According to HSE06, the La_Al-Ga_Al complex in alpha-Al2O3 (charge +2, spin 1, about C1 symmetry, nucleus: O with 3 Al at 1.86 to 1.95 Å, 1 O at 2.11 Å and 1 La at 2.23 Å, 5.31 Å from the atom with the most spin) has a ¹⁷O hyperfine coupling (A_xx + A_yy + A_zz)/3 of -35.6 MHz, a ¹⁷O anisotropic hfi parameter (A∥ − a)/2 of -28.5 MHz, a ¹⁷O C_Q of -4.91 MHz, a η_Q of 0.35, a ∫(ρ↑ − ρ↓) dV over the atom's Voronoi cell of 0.332 electrons and a PAW-sphere s spin population of the atom of 0.011 electrons. At the r2SCAN ΔSCF on HSE06 geometries level, an O atom (bonded to 3 Al at 1.75 to 1.89 Å; 1.9 Å from the defect's centre; 3.0 Å into the amorphous Al2O3 from the interface at the Ga face (0001) of Al0.25Ga0.75N) at an O vacancy (charge +2; 2.7 Å into the amorphous Al2O3 from the interface at the Ga face (0001) of Al0.25Ga0.75N) in a stack of Al2O3 on Al0.25Ga0.75N(0001) (remark: atoms' shifts narrowly missed their lab check; one small model of the interface; the glass has partly ordered) shows an oxygen 1s binding energy minus its average over the interior of the amorphous Al2O3 lacking the defect of 1.24 eV. At the r2SCAN level, Si-doped InAlP2 (P-4m2, 6.25% of In sites substituted, 6.8×10²⁰ cm⁻³) (ordered alloy, neutral dopants in a periodic supercell, undoped r2SCAN lattice parameters) (remark: the same calculation in HSE06 missed its lab check) shows a SOC-induced change in the optical effective mass (undoped host, rigid-band approximation, same electron concentration) of 1 %. At the ωB97M-V/SMD//B3LYP-D4 level, the SiO2 cluster model SiF3-OSiH3 at the intermediate stage of aqueous H3O⁺ acid hydrolysis of its Si-O bond (no further explicit waters, etchant at 1 mol/L, associative path; at this point: adduct) shows a Wiberg bond order between the central Si and the leaving O of 0.46, a partial charge on the central Si from IAO population analysis of 2.10 e and an IAO charge on the leaving O of -0.80 e.